We ran DFT (PBEsol) on orthorhombic CdZn2S2Se (#36) and found that its formation energy is -0.7 eV per atom.

When trigonal Ta3RuN4 (#164) is calculated with PET-MAD-S 1.6 (machine-learned potential), the shear modulus (Hill average) is 179.1 GPa, the Young's modulus (Hill average) is 447.7 GPa, the elastic constant C11 is 469.5 GPa, the elastic constant C12 is 193.6 GPa, the elastic constant C13 is 185.1 GPa and the elastic constant C33 is 645.9 GPa.

We ran hybrid DFT (HSE06) on trigonal Pb3Sn3S4Se2 (#156) (remark: doubtful: it includes the strain energy of another functional's geometry) and found that its formation energy is -0.5 eV per atom.

We ran DFT (r2SCAN) on CaLa2Te3 (P-3m1) and found that its formation energy is -1.9 eV per atom.

We ran DFT (PBEsol) on rhombohedral La4Ga2Al (#166) (remark: without LO-TO splitting) and found that its highest zone-center phonon is 207 cm⁻¹.

We ran HISS on phi-AgIn2 (-4.5% biaxial strain in the (110) plane) (remark: doubtful) and found that its energy relative to the unstrained cell is 23.50 meV/atom.

When hexagonal ScSe (#187) is calculated with DFT (r2SCAN), the lattice constant a is 3.671 Å, the lattice constant c is 3.551 Å, the density is 4.966 g/cm³ and the mean distance to the nearest neighbour is 2.765 Å.

We ran rVV10 on Ge2S3Te (Pmn21) (on the lattice of Sn2S3Te) and found that its density of states within about 0.4 eV of the Fermi level is 0.462 states/eV per atom.

When cubic YPd4Ag (#216) is calculated with DFT (LDA), the volume is 17 Å³ per atom.

When tetragonal FrRbK2OBr2 (#107) is calculated with r2SCAN+D3(BJ)-ATM, the electron effective mass is 0.37 electron masses.

We ran DFT (r2SCAN) on hexagonal V2CPb (#194) and found that its volume is 14 Å³ per atom.

When tetragonal NaLi2AuI4 (#121) is calculated with WC, the electron effective mass is 0.34 electron masses.

We ran DFT (PBEsol) on Lu3Si2N3O4 (I-4m2) and found that its bulk modulus is 233 GPa.

When trigonal LaScN2 (#156) is calculated with PET-OMat-S (machine-learned potential), the formation energy is -1.5 eV per atom.

We ran r2SCAN+rVV10 on hexagonal SnMgSe2 (#186) (+0.8% uniaxial strain along [1-100]) and found that its calculated band gap is 1.1 eV.

When Ca3SSe2 (P-3m1) (at 2 GPa) is calculated with DFT (r2SCAN), the lowest optical phonon at the zone centre (negative if imaginary) is 105.1 cm⁻¹, the mean lattice thermal conductivity at 300 K is 11.02 W/(m K), the lattice thermal conductivity across the c axis at 300 K is 11.46 W/(m K), the lattice thermal conductivity along the c axis at 300 K is 10.14 W/(m K) and the mean lattice thermal conductivity at 300 K with a single isotope of each element is 11.74 W/(m K).